Calculated properties

Calculations on BaCsTeF (P4/nmm) with DFT-HSE06 yield a density ρ of 5.010 g/cc, a mean distance to the closest neighbouring atom of 3.170 Å, a lattice parameter a of 5.036 Å, a lattice parameter c of 10.89 Å and an avg. NN distance at the Cs site (8 neighbors) of 3.614 Å.
Calculations on Na3Cu3Zn2NiO6 (P31m) with DFT-r2SCAN yield a density ρ of 5.086 g/cc, a mean distance to the closest neighbouring atom of 2.019 Å, a lattice parameter a of 5.507 Å, a lattice parameter c of 6.776 Å and an avg. NN distance at the Cu site (3 neighbors) of 1.991 Å.
Calculations on AlGa4AsN6 (R3) with DFT-r2SCAN yield a density ρ of 5.439 g/cc, a mean distance to the closest neighbouring atom of 1.913 Å, a lattice parameter a of 5.674 Å, a lattice parameter c of 15.27 Å and an avg. NN distance at the As site (4 neighbors) of 2.144 Å.
Calculations on B2PN (Cmm2) (Pmm2 order with 67% unlike pairs) with r²SCAN+rVV10 yield a density ρ of 2.147 g/cc and a mean distance to the closest neighbouring atom of 1.558 Å.
With r²SCAN+D3(BJ), we obtain for Zr2TiS2Se4 (P3m1) a density ρ of 4.813 g/cc, a mean distance to the closest neighbouring atom of 2.602 Å, a lattice parameter a of 3.672 Å, a lattice parameter c of 18.03 Å and an avg. NN distance at the Zr site (6 neighbors) of 2.615 Å.
With DFT-r2SCAN, we obtain for WTiNb2C4 (P3m1) a density ρ of 7.592 g/cc, a mean distance to the closest neighbouring atom of 2.069 Å, a lattice parameter a of 3.606 Å, a lattice parameter c of 9.041 Å and an avg. NN distance at the W site (4 neighbors) of 2.096 Å.
Calculations on Ga3Ni3RuTi (Amm2) with DFT-PBEsol yield a density ρ of 8.828 g/cc, a mean distance to the closest neighbouring atom of 2.493 Å, a lattice parameter a of 4.164 Å, a lattice parameter b of 8.480 Å, a lattice parameter c of 5.691 Å and an avg. NN distance at the Ga site (14 neighbors) of 2.709 Å.
Calculations on SnCdCu2S4 (C2) with rev-vdW-DF2 yield a density ρ of 5.600 g/cc, a mean distance to the closest neighbouring atom of 2.478 Å, a lattice parameter a of 10.26 Å, a lattice parameter b of 7.504 Å, a lattice parameter c of 7.497 Å and a conventional unit cell angle β of 90.03 degrees. In the lab, SnCdCu2S4 (tetragonal, I-42m) shows a density of 4.77 g/cm³ (X-ray density).
With DFT-r2SCAN, we obtain for Sc3As2Se (C2/m) (C2/m-ordered) a density ρ of 4.897 g/cc, a mean distance to the closest neighbouring atom of 2.713 Å, a lattice parameter a of 6.712 Å, a lattice parameter b of 11.61 Å, a lattice parameter c of 6.713 Å and a conventional unit cell angle β of 109.5 degrees.
Calculations on ordered SnS0.25Se0.75 (P4/mmm) with DFT-PBEsol yield a density ρ of 6.011 g/cc, a mean distance to the closest neighbouring atom of 2.919 Å, a lattice parameter a of 4.173 Å, a lattice parameter c of 11.80 Å and an avg. NN distance at the Sn site (6 neighbors) of 2.951 Å.
Calculations on W4NbS9Te (R3m) with r²SCAN+D3(BJ) yield a density ρ of 7.345 g/cc, a mean distance to the closest neighbouring atom of 2.441 Å, a lattice parameter a of 3.235 Å, a lattice parameter c of 93.11 Å and an avg. NN distance at the Nb site (6 neighbors) of 2.448 Å.
With r²SCAN+D3(BJ), we obtain for C4N5Te3 (P-1) a density ρ of 4.230 g/cc, a mean distance to the closest neighbouring atom of 1.536 Å, a lattice parameter a of 4.390 Å, a lattice parameter b of 9.083 Å, a lattice parameter c of 10.22 Å and an avg. NN distance at the Te site (2 neighbors) of 2.025 Å.